## Ru on the Al sublattice at the Σ5 (310)[001] symmetric tilt GB of Cu3Au-type Al3Sc, substituting for Al 0.9 Å from the boundary plane, one solute atom per 1.06 nm²
r2SCAN meta-GGA results
remark: not checked against measurements
solute binding energy relative to a substitutional site in bulk Al3Sc, negative if bound: -1.64 eV

## Sc substituting for Al at the coincidence interface of Al3Sc(111) with O-terminated α-quartz SiO2(0001), substituting for Al 0.9 Å from the interface plane, one antisite atom per 0.87 nm², matched at 3:4 surface cells, rotated by 30°, SiO2 strained by 1.7% and 1.7%
r2SCAN meta-GGA results
remark: not checked against measurements; an idealized interface, with no sites tried inside the SiO2; the partner has distorted; a lower structure may exist
solute binding energy relative to a substitutional site in bulk Al3Sc, negative if bound: -1.08 eV

## Cl replacing Al at the coincidence heterointerface of Al3Sc(111) and the N-terminated (111) face of TiN, substituting on the most open Al site, one solute atom per 0.87 nm², matched at 1:4 surface cells, rotated by 0°, TiN strained by -3.4% and -3.4%
r2SCAN meta-GGA results
remark: not checked against measurements; an idealized interface, with no sites tried inside the TiN
solute binding energy relative to a substitutional site in bulk Al3Sc, negative if bound: -0.65 eV

## Cl substituting for Al at the coincidence interface of Al3Sc(111) with two sheets of graphene, one solute atom per 0.87 nm², matched at 3:16 surface cells, rotated by 30°, graphene strained by 1.8% and 1.8%
RPBE+D4 results
remark: not checked against measurements; an idealized interface, with no sites tried inside the graphene; the solute relaxes over 1 Å off that site
ΔE_seg for the lowest-energy segregation site, bulk Al3Sc substitutional reference (negative = attractive): -2.35 eV